Formula  Symmetry  Theory  Result
HfTaSn  I4/mmm  r2SCAN meta-GGA  ρλ along the worst axis 19.0 ×10⁻¹⁶ Ω m²
Sr2AgIn4Al3  P-4m2, #115  r2SCAN meta-GGA  ρλ along the worst axis 64.3 ×10⁻¹⁶ Ω m²
Hf6C5  C2/m, #12  r2SCAN meta-GGA  ρλ along the worst axis 29.4 ×10⁻¹⁶ Ω m²
La3Al4Sn2  P-62m  r2SCAN meta-GGA  ρλ along the worst axis 120 ×10⁻¹⁶ Ω m²
La3ScMg2  P4/mmm, #123  r2SCAN meta-GGA  ρλ along the worst axis 28.2 ×10⁻¹⁶ Ω m²; degree of spin polarization of the current 9 %
Cr5SiB2  I4/mcm, #140  r2SCAN meta-GGA  ρλ along the worst axis 57.0 ×10⁻¹⁶ Ω m²
MnFe4Ga  P-1, #2  r2SCAN meta-GGA  ρλ along the worst axis 16.2 ×10⁻¹⁶ Ω m²; degree of spin polarization of the current 78 %
Mg2NiCu  P4/mmm, #123  r2SCAN meta-GGA  ρλ along the worst axis 10.9 ×10⁻¹⁶ Ω m²
Rb2AuCdO  P2_1/m, #11  r²SCAN+rVV10  ρλ along the worst axis 243 ×10⁻¹⁶ Ω m²
La2ScRh3Sb4  P-4m2, #115  r2SCAN meta-GGA  ρλ along the worst axis 76.2 ×10⁻¹⁶ Ω m²
ordered Mg1.5Zn1.5Pd  Cmcm, #63  r2SCAN meta-GGA  ρλ along the worst axis 12.7 ×10⁻¹⁶ Ω m²
ErCdGa  P-62m  r2SCAN meta-GGA  ρλ along the worst axis 137 ×10⁻¹⁶ Ω m²